We ran DFT (r2SCAN) on Al1 O4 Rh1 (I4₁md, no. 109) and found that its magnetic moment per atom is 0.00 μB per atom.
When Tl5USe4 (C2/m) is calculated with r2SCAN+rVV10, the magnetic moment per atom is 0.00 μB per atom.
When Mn1 Na2 O15 P5 (P2₁/m, no. 11) is calculated with r2SCAN+U, the magnetic moment per atom is 0.00 μB per atom.
We ran DFT (r2SCAN) on Np1 O5 Sr1 Zn1 (C2/c, no. 15) and found that its magnetic moment per atom is 0.00 μB per atom.
When Rb2 S3 V1 (Cmcm, no. 63) is calculated with r2SCAN+rVV10, the magnetic moment per atom is 0.17 μB per atom.
We ran DFT (r2SCAN) on Co4 Ga5 Rh1 (P4/mmm, no. 123) and found that its magnetic moment per atom is 0.00 μB per atom.
We ran r2SCAN+rVV10 on Cl5 In1 Np1 (C2/c, no. 15) and found that its magnetic moment per atom is 0.00 μB per atom.
We ran DFT (r2SCAN) on Co2 Ni5 Pd1 (Immm, no. 71) and found that its magnetic moment per atom is 0.96 μB per atom.
We ran DFT (r2SCAN) on double perovskite Sr₂GdSbO₆ and found that its magnetic moment per atom is 0.00 μB per atom.
We ran DFT (r2SCAN) on La2 Ni9 Y1 (R-3m, no. 166) and found that its magnetic moment per atom is 0.00 μB per atom.
When K2 Mn2 O3 (P2₁/c, no. 14) is calculated with r2SCAN+U, the magnetic moment per atom is 0.00 μB per atom.
When YZrCo (P21/m) is calculated with DFT (r2SCAN), the magnetic moment per atom is 0.00 μB per atom.
When Yb2Mn12P7 (P-6) is calculated with DFT (r2SCAN), the magnetic moment per atom is 0.00 μB per atom.
When Co5 Fe1 Ti4 (P4/mmm, no. 123) is calculated with DFT (r2SCAN), the magnetic moment per atom is 0.84 μB per atom.
We ran r2SCAN+U on CsUO3 (Pm-3m) and found that its magnetic moment per atom is 0.00 μB per atom.
We ran DFT (r2SCAN) on La11Mg9Ni4 (Cmmm) and found that its magnetic moment per atom is 0.00 μB per atom.
We ran DFT (r2SCAN) on EuRh2 (Fd-3m) and found that its magnetic moment per atom is 2.08 μB per atom.
We ran r2SCAN+rVV10 on Br8 Cs1 Pb2 Pd1 (P-1, no. 2) and found that its magnetic moment per atom is 0.00 μB per atom.
When Al4 Ga1 V4 (I4/mmm, no. 139) is calculated with DFT (r2SCAN), the magnetic moment per atom is 0.00 μB per atom.
We ran r2SCAN+U on Cr3 H1 O6 (Cm, no. 8) and found that its magnetic moment per atom is 0.70 μB per atom.
When Co1 Fe3 (R-3m, no. 166) is calculated with DFT (r2SCAN), the magnetic moment per atom is 2.45 μB per atom. In experiments on Co1 Fe3 (phase not stated), the saturation moment per atom is 2.5 μB (approximate peak value of Fe-Co alloys near this composition).
When H1 O6 Os1 Pb2 (Cm, no. 8) is calculated with DFT (r2SCAN), the magnetic moment per atom is 0.00 μB per atom.
When Mn1 Pd3 Pt4 (C2/m, no. 12) is calculated with DFT (r2SCAN), the magnetic moment per atom is 0.00 μB per atom.
When Sr4CuRh2O9 (C2) is calculated with r2SCAN+U, the magnetic moment per atom is 0.19 μB per atom.
We ran DFT (r2SCAN) on Ba1 Cu1 S3 V1 (Cmcm, no. 63) and found that its magnetic moment per atom is 0.33 μB per atom.
When Bi1 Cr1 Ga2 O6 (C2/c, no. 15) is calculated with r2SCAN+U, the magnetic moment per atom is 0.00 μB per atom.
When Cu2 Mn1 Se3 Sn1 Te1 (Cm, no. 8) is calculated with r2SCAN+rVV10, the magnetic moment per atom is 0.00 μB per atom.
When O14 S1 Te4 Yb2 (P-1, no. 2) is calculated with DFT (r2SCAN), the magnetic moment per atom is 0.00 μB per atom.
When VP2O7 (P21) is calculated with r2SCAN+U, the magnetic moment per atom is 0.10 μB per atom.
We ran DFT (r2SCAN) on La6Ga2Al (Immm) and found that its magnetic moment per atom is 0.07 μB per atom.
When Co1 Ga4 Sc5 (P4/mmm, no. 123) is calculated with DFT (r2SCAN), the magnetic moment per atom is 0.07 μB per atom.
When Mn9 Nb1 Ta2 (P1, no. 1) is calculated with DFT (r2SCAN), the magnetic moment per atom is 0.35 μB per atom.